Computed values

Within PBEsol+SOC, BaAu3Cu2 (P6/mmm) (on the lattice of BaPt3Cu2) is found to have a mean density of states in a window of roughly ±0.2 eV centred on EF of 0.392 states/eV per atom.

CrMoO6 (P4/mmm) was studied in r²SCAN+rVV10, where its mean density of states in a window of roughly ±0.2 eV centred on EF equals 0.455 states/eV per atom.

Within rev-vdW-DF2, Ti3S4Se2 (P3m1) (constrained to the W3S4Se2 lattice) is found to have a mean density of states in a window of roughly ±0.2 eV centred on EF of 0.343 states/eV per atom.

Within r²SCAN+SOC, Ba4Ni (Pm-3m) is found to have a mean density of states in a window of roughly ±0.2 eV centred on EF of 0.790 states/eV per atom.

Pd2Al (P63/mmc) was studied in BEEF-vdW, where its mean density of states in a window of roughly ±0.2 eV centred on EF equals 0.306 states/eV per atom.

Fe2CrCSn (P4/mmm) (+2% biaxial strain in the (001) plane) was studied in MGGAC, where its mean density of states in a window of roughly ±0.2 eV centred on EF equals 0.696 states/eV per atom, its degree of spin polarisation around EF equals -40.41 % and its maximum local spin moment equals 2.145 Bohr magnetons.

CrPd2Rh (P4/mmm) was studied in PBEsol, where its mean density of states in a window of roughly ±0.2 eV centred on EF equals 1.330 states/eV per atom, its avg. Fermi velocity vF equals 2.921 10⁵ m/s, its degree of spin polarisation around EF equals 43.03 % and its maximum local spin moment equals 2.380 Bohr magnetons.

Within TM, TlPrS2 (R-3m) (constrained to the KPrS2 lattice) (remark: doubtful: the cells may be in different spin or electronic states, so their differences needn't come from the stated change) is found to have a mean density of states in a window of roughly ±0.2 eV centred on EF of 2.128 states/eV per atom and an avg. Fermi velocity vF of 0.446 10⁵ m/s.

ZrMo7 (P4/mmm) was studied in LDA, where its mean density of states in a window of roughly ±0.2 eV centred on EF equals 0.532 states/eV per atom.

Within HSE06, HfTiIr2Co2Ga2 (P-4m2) (on the lattice of HfMnIr2Co2Ga2) is found to have a mean density of states in a window of roughly ±0.2 eV centred on EF of 0.206 states/eV per atom, a degree of spin polarisation around EF of 99.01 % and a maximum local spin moment of 1.527 Bohr magnetons.

Within PBEsol, Mn3Ni5 (Cmmm) (uniaxial strain ∥ [010]: +2%, transverse dimensions constant) is found to have a mean density of states in a window of roughly ±0.2 eV centred on EF of 0.809 states/eV per atom, a degree of spin polarisation around EF of 15.13 %, a maximum local spin moment of 3.332 Bohr magnetons, a ΔE vs. the undeformed cell of 3.206 meV atom⁻¹ and a σ (uniaxial, tension positive) of 4.826 GPa.

Within PBEsol, SbSO (I4/mmm) is found to have a mean density of states in a window of roughly ±0.2 eV centred on EF of 0.100 states/eV per atom.

Mo3Pt5 (P4/mmm) was studied in r²SCAN+D3(BJ), where its mean density of states in a window of roughly ±0.2 eV centred on EF equals 0.685 states/eV per atom.

B2 rhodium aluminide ((001) plane strained biaxially by +0.75%) was studied in LAK, where its mean density of states in a window of roughly ±0.2 eV centred on EF equals 0.275 states/eV per atom, its avg. Fermi velocity vF equals 5.539 10⁵ m/s, its ΔE vs. the undeformed cell equals 1.770 meV atom⁻¹ and its mean in-plane stress (negative in compression) equals 2.782 GPa.

Cd2SnGeAs4 (I-42m) (+4.5% shear strain between [110] and [001]) was studied in PBEsol, where its mean density of states in a window of roughly ±0.2 eV centred on EF equals 0.114 states/eV per atom, its ΔE vs. the undeformed cell equals 5.354 meV atom⁻¹ and its shear stress τ equals 1.422 GPa.

Within r²SCAN, WC-type molybdenum monocarbide (uniaxial strain ∥ [1-100]: -1%) is found to have a mean density of states in a window of roughly ±0.2 eV centred on EF of 0.195 states/eV per atom, an avg. Fermi velocity vF of 5.825 10⁵ m/s, a ΔE vs. the undeformed cell of 1.906 meV atom⁻¹ and a σ (uniaxial, tension positive) of -5.946 GPa.